a-Ga₂O₃, one Ne atom, at one cell's bottleneck, in a ring of 4 Ga and 4 O atoms, centred 1.59 Å from the nearest atom of the undisturbed glass, closest contact Ne to O 2.20 Å, at the transition state by r2SCAN+rVV10 (remark: a learned potential made the glass) -> net Bader charge of the neon atom -0.07 e, max. atomic displ. (host atoms) 0.65 angstrom, glass deformation energy E_def 0.89 eV